Crystal	System	Theory	Remark	Result
Pd at the coincidence interface of Ru(0001) with bcc Ta(110)	one impurity atom per 0.76 nm², near-coincidence match of 6:5 surface cells, in-plane rotation 19.5°, misfit accommodated by straining the tantalum 0.2% and -1.8%	RPBE	not checked against measurements; an idealized interface, with no sites tried inside the Ta	energy change on moving the solute from a substitutional site in bulk Ru to the most stable segregation site -0.47 eV
fluorine at the coincidence-lattice interface of ruthenium (0001) with the nitrogen-terminated (111) face of TiN	solute at an Ru site, 1.5 Å from the interface plane, 1.01 nm² of interface per solute atom, matching 16:13 surface unit cells, rotated 13.9°, TiN at 0.3% and 0.3% strain	r2SCAN meta-GGA	not checked against measurements; an idealized interface, with no sites tried inside the TiN	energy change on moving the solute from a substitutional site in bulk Ru to the segregation site -2.37 eV
In at the Σ13 (31-40)[0001] STGB in hcp Ru	substitutional at the most compressed Ru site, one solute per 0.83 nm²	r2SCAN meta-GGA	this method missed its lab check	energy change on moving the solute from a substitutional site in bulk Ru to the segregation site -0.25 eV
interfacial Mn in the Ru(0001)/Ti(0001) coincidence cell	one impurity atom per 1.01 nm², near-coincidence match of 16:13 surface cells, in-plane rotation 13.9°, misfit accommodated by straining the titanium 2.2% and 2.2%	RPBE	not checked against measurements; an idealized interface, with no sites tried inside the Ti	energy change on moving the solute from a substitutional site in bulk Ru to the most stable segregation site -0.11 eV
Fe at the coincidence interface of Ru(0001) with β-Si3N4(0001)	substituting on the most open Ru site, one solute atom per 1.58 nm², matched at 25:3 surface cells, rotated by 30°, Si3N4 strained by 2.6% and 2.6%	r2SCAN meta-GGA	not checked against measurements; an idealized interface, with no sites tried inside the Si3N4	energy change on moving the solute from a substitutional site in bulk Ru to the segregation site -0.63 eV
interfacial Ag at coincident Ru(0001)/TaN(0001) (WC type, N-terminated)	most compressed Ru site, solute density 1/1.01 nm⁻², coincidence cell 16:13, twist 13.9°, ε(TaN) = 2.2%, 2.2%	r2SCAN meta-GGA	not checked against measurements; an idealized interface, with no sites tried inside the TaN	energy change on moving the solute from a substitutional site in bulk Ru to the segregation site -0.75 eV
Ta at the coincidence boundary between Ru (0001) and hexagonal wurtzite AlN (000-1) terminated by N	Γ = 1/0.76 atoms/nm², 4:3 interface supercell, twisted by 30°, AlN lattice strained 0.5% and 0.5%	RPBE	not checked against measurements; an idealized interface, with no sites tried inside the AlN	energy change on moving the solute from a substitutional site in bulk Ru to the most stable segregation site -1.29 eV
Pt at the coincidence interface of Ru(0001) with O-terminated α-quartz SiO2(0001)	substituting on the most open Ru site, one solute atom per 0.82 nm², matched at 13:4 surface cells, rotated by 13.9°, SiO2 strained by -0.9% and -0.9%	r2SCAN meta-GGA	not checked against measurements; an idealized interface, with no sites tried inside the SiO2	energy change on moving the solute from a substitutional site in bulk Ru to the segregation site -0.26 eV
Ta-doped Ru(0001)/bilayer graphene coincidence interface	one solute in every 0.82 nm², 13:16 surface cells coincident, 13.9° twist, graphene lattice strained by -1% and -1%	RPBE+D4	not checked against measurements; an idealized interface, with no sites tried inside the graphene; its dispersion energy is unsure; its electronic state is unsure	energy change on moving the solute from a substitutional site in bulk Ru to the most stable segregation site -0.12 eV